Crystal & Space group & System & Method & Result \\
\hline
half-Heusler NbRuSb & - & (110) surface plane, outermost layer NbRuSb, subsurface NbRuSb & r²SCAN & outward displacement of the outermost Nb atoms relative to the slab centre -0.15 Å; outward displacement of the outermost Sb atoms relative to the slab centre 0.20 Å; outward displacement of the outermost Ru atoms relative to the slab centre -0.16 Å \\
CaAg & Cmcm, no. 63 & (110) surface plane, outermost layer Ca, subsurface Ag & r²SCAN & outward displacement of the outermost Ca atoms relative to the slab centre -0.19 Å \\
dysprosium monoantimonide & Fm-3m, no. 225 & (111) surface plane, outermost layer a half-occupied layer of Sb, subsurface Dy & r2SCAN+rVV10 & outward displacement of the outermost Sb atoms relative to the slab centre -0.02 Å \\
Pt5AgSi & P4/mmm, no. 123 & (101) surface plane, outermost layer a half-occupied layer of Pt, subsurface Pt and Pt & r²SCAN & outward displacement of the outermost Pt atoms relative to the slab centre -0.24 Å \\
wolframite-type nickel(II) molybdate & - & (111) surface plane, outermost layer O, subsurface O and O & r2SCAN+U & outward displacement of the outermost O atoms relative to the slab centre -0.08 Å \\
Ba4FeTaO8 & Cmmm, no. 65 & (041) surface plane, outermost layer BaO, subsurface a half-occupied layer of Fe and 2 O & r2SCAN+U & outward displacement of the outermost Ba atoms relative to the slab centre -0.07 Å; outward displacement of the outermost O atoms relative to the slab centre -0.11 Å \\
YAP (yttrium monoaluminate) & - & (110) surface plane, outermost layer O, subsurface a half-occupied layer of O and Y & r²SCAN & outward displacement of the outermost O atoms relative to the slab centre -0.15 Å \\
BaHf4S8 & R-3m, no. 166 & (0001) surface plane, outermost layer a half-occupied layer of Ba, subsurface 4 S & r2SCAN+rVV10 & outward displacement of the outermost Ba atoms relative to the slab centre -0.37 Å \\
Ag2HgSnSe4 & Pmn21, no. 31 & (100) surface plane, outermost layer AgSe, subsurface HgSnSe2 & r2SCAN+rVV10 & outward displacement of the outermost Se atoms relative to the slab centre 0.07 Å; outward displacement of the outermost Ag atoms relative to the slab centre -0.93 Å \\
CuAl & Pmma, no. 51 & (001) surface plane, outermost layer Cu, subsurface Al & r²SCAN & outward displacement of the outermost Cu atoms relative to the slab centre -0.20 Å \\
Nb5Mn4P4 & I4/m, no. 87 & (121) surface plane, outermost layer Mn, subsurface P and Mn & r²SCAN & outward displacement of the outermost Mn atoms relative to the slab centre 0.02 Å \\
thallium zinc phosphate & P21, no. 4 & (101) surface plane, outermost layer O, subsurface Tl2O & r²SCAN & outward displacement of the outermost O atoms relative to the slab centre -0.31 Å \\
SnO(SO4) & C2/c, no. 15 & (110) surface plane, outermost layer O, subsurface OS & r²SCAN & outward displacement of the outermost O atoms relative to the slab centre -0.01 Å \\
LaCu2Ge2 & I4/mmm, no. 139 & (101) surface plane, outermost layer a half-occupied layer of La, subsurface Cu & r²SCAN & outward displacement of the outermost La atoms relative to the slab centre -0.28 Å \\
Sr2GdO4 & Pbam, no. 55 & (101) surface plane, outermost layer O, subsurface O and Sr & r²SCAN & outward displacement of the outermost O atoms relative to the slab centre -0.53 Å \\
LaNi4Rh & Cmmm, no. 65 & (110) surface plane, outermost layer a half-occupied layer of LaNi, subsurface Ni & r²SCAN & outward displacement of the outermost La atoms relative to the slab centre -0.32 Å; outward displacement of the outermost Ni atoms relative to the slab centre -0.17 Å \\
Ba2Pd5Ge4 & Cmce, no. 64 & (110) surface plane, outermost layer Pd, subsurface Ge and Ba & r²SCAN & outward displacement of the outermost Pd atoms relative to the slab centre -0.48 Å \\
DyOs2Si2 & I4/mmm, no. 139 & (103) surface plane, outermost layer Os, subsurface Si & r²SCAN & outward displacement of the outermost Os atoms relative to the slab centre -0.12 Å \\
AgInW2O8 & P2/c & (110) surface, ending in O over O, WO, In and O & r²SCAN & outward displacement of the outermost O atoms relative to the slab centre 0.02 Å \\
Ba2SrRuO6 & I4/m, no. 87 & (100) surface plane, outermost layer O, subsurface O and Ba2SrRuO2 & r²SCAN & outward displacement of the outermost O atoms relative to the slab centre -0.39 Å \\
BaAu2O4 & I41/a & (101) surface, ending in half a plane of Au over Ba & r²SCAN & outward displacement of the outermost Au atoms relative to the slab centre -0.51 Å \\
C20H32CdN4O6S2 & P-1 & (110) surface, ending in OH2 over OH2 and CH & r2SCAN+rVV10 & outward displacement of the outermost H atoms relative to the slab centre 0.04 Å; outward displacement of the outermost O atoms relative to the slab centre -0.09 Å \\
NaNiF3 & Pnma & (100) surface, ending in 2 F over Na & r2SCAN+U & outward displacement of the outermost F atoms relative to the slab centre -0.18 Å \\
Ni4FeS4 & I-42m & (101) surface, ending in half a plane of Ni over S, Ni, S and NiFe & r²SCAN & outward displacement of the outermost Ni atoms relative to the slab centre -2.00 Å \\